First-principles data

GaAlN₂ [P3m1], +1% biaxial strain in the (0001) plane; GGA-PBEsol; hole conductivity effective mass (directional harmonic mean) 0.547 m_e; strain energy Es 2.879 meV per atom; average in-plane stress (tensile positive) 4.296 GPa
HgZnSeTe [P3m1], -1.5% biaxial strain in the (11-20) plane; rev-vdW-DF2 (remark: without LO-TO splitting); top zone-centre optical mode 205 cm-1